At the r²SCAN level, NbRu<sub>2</sub>IrO<sub>8</sub> [Imm2] (at a pressure of 10 GPa) shows a density of states within about 0.4 eV of the Fermi level of 0.440 states/eV per atom.
At the LDA level, Ag<sub>4</sub>In<sub>7</sub>Sn [P-43m] shows a density of states within about 0.4 eV of the Fermi level of 0.350 states/eV per atom.
At the PBE level, ordered V<sub>5</sub>Sn<sub>1.5</sub>Si<sub>1.5</sub> [P-62m] shows a density of states within about 0.4 eV of the Fermi level of 0.843 states/eV per atom.
At the PBE level, Cu<sub>2</sub>NiO<sub>3</sub> [P4<sub>2</sub>/mmc] (+1.2% [110] uniaxial strain) shows a density of states within about 0.4 eV of the Fermi level of 0.635 states/eV per atom, an energy relative to the unstrained cell of 0.178 meV/atom and a uniaxial stress, positive in tension of 0.595 GPa.
According to r2SCAN+rVV10, MnFe6Co [P4/mmm] (P4/mmm order with 0% unlike pairs) has a density of states within about 0.4 eV of the Fermi level of 0.674 states/eV per atom, a spin polarisation near the Fermi level of -52.44 % and a largest spin moment on one atom of 3.299 μB.
At the PBEsol level, Ge<sub>2</sub>Si<sub>5</sub>C<sub>5</sub> [P3m1] (at a pressure of 1 GPa) shows a density of states within about 0.4 eV of the Fermi level of 0.206 states/eV per atom.
At the r²SCAN level, MnMoN<sub>2</sub> [P-6m2] (at a pressure of 12 GPa) shows a density of states within about 0.4 eV of the Fermi level of 0.415 states/eV per atom and a largest spin moment on one atom of 2.820 μB.
At the r2SCAN+D3(BJ) level, SnZnO<sub>2</sub> [P4mm] (at a pressure of 1 GPa) shows a density of states within about 0.4 eV of the Fermi level of 0.139 states/eV per atom.
At the PBE+D3 level, Ag<sub>6</sub>AsPO<sub>8</sub> [P23] (at a pressure of 12 GPa) (remark: doubtful) shows a density of states within about 0.4 eV of the Fermi level of 0.069 states/eV per atom.
According to PBEsol, TiTaC<sub>2</sub> [R-3m] has a density of states within about 0.4 eV of the Fermi level of 0.292 states/eV per atom.
At the PBE level, W<sub>3</sub>TaSi<sub>8</sub> [Immm] shows a density of states within about 0.4 eV of the Fermi level of 0.231 states/eV per atom.
At the PBE level, Cd<sub>3</sub>NSb [Pmmm] shows a density of states within about 0.4 eV of the Fermi level of 0.305 states/eV per atom.
At the PBEsol level, TaWS<sub>2</sub>Se<sub>2</sub> [P3m1] shows a density of states within about 0.4 eV of the Fermi level of 0.346 states/eV per atom.
According to PBEsol, Ta<sub>2</sub>WRu<sub>9</sub> [P4/mmm] (under biaxial strain of +1% in the (001) plane, other dimensions fixed) has a density of states within about 0.4 eV of the Fermi level of 1.040 states/eV per atom, an energy relative to the unstrained cell of 5.997 meV/atom and a mean in-plane stress, positive in tension of 6.742 GPa.
At the RPBE level, germanium (Ge) [I4/mmm] (input symmetry Immm) shows a density of states within about 0.4 eV of the Fermi level of 0.455 states/eV per atom.
At the PBEsol level, HfV<sub>4</sub>C<sub>3</sub> [P6<sub>3</sub>/mmc] (+2% [0001] uniaxial strain, lateral dimensions fixed) shows a density of states within about 0.4 eV of the Fermi level of 0.698 states/eV per atom, an energy relative to the unstrained cell of 4.917 meV/atom and a uniaxial stress, positive in tension of 7.052 GPa.
At the PW91 level, TiTa<sub>8</sub>AlC<sub>6</sub> [P-6m2] (-3% [11-20] uniaxial strain) (remark: doubtful: the cells may differ in a second way, such as a distortion that only some of them made, so their differences needn't come from the stated change) shows a density of states within about 0.4 eV of the Fermi level of 0.418 states/eV per atom, a spin polarisation near the Fermi level of 5.48 % and a largest spin moment on one atom of 0.515 μB.
According to SCAN, Hf<sub>4</sub>Ti<sub>3</sub>N<sub>7</sub> [C2/m] (-1% [010] uniaxial strain) has a density of states within about 0.4 eV of the Fermi level of 0.358 states/eV per atom.
At the PW91 level, PtTi [P4/mmm] shows a density of states within about 0.4 eV of the Fermi level of 1.139 states/eV per atom.
At the PBE level, Ti<sub>2</sub>Ni [Fd-3m] shows a density of states within about 0.4 eV of the Fermi level of 1.478 states/eV per atom.
At the PBE level, D023 MnPd<sub>3</sub> (↑↓↑↓ spin stacking of (001) planes) (remark: doubtful) shows a density of states within about 0.4 eV of the Fermi level of 0.739 states/eV per atom.
At the PBE level, CoWP [Pnma] (-1.5% biaxial strain in the (001) plane) shows a density of states within about 0.4 eV of the Fermi level of 0.647 states/eV per atom, an energy relative to the unstrained cell of 8.117 meV/atom and a mean in-plane stress, positive in tension of -7.039 GPa.
According to PBEsol, TaMo<sub>5</sub>N<sub>6</sub> [C2/m] (-2.4% [010] uniaxial strain) has a density of states within about 0.4 eV of the Fermi level of 0.429 states/eV per atom, an energy relative to the unstrained cell of 9.192 meV/atom and a uniaxial stress, positive in tension of -12.60 GPa.
According to PBE+D3(BJ), V2S3Se [P-6m2] (+3% biaxial strain in the (0001) plane, other dimensions held) has a density of states within about 0.4 eV of the Fermi level of 0.462 states/eV per atom, a spin polarisation near the Fermi level of -22.65 %, a largest spin moment on one atom of 0.848 μB, an energy relative to the unstrained cell of 18.75 meV/atom and a mean in-plane stress, positive in tension of 5.831 GPa.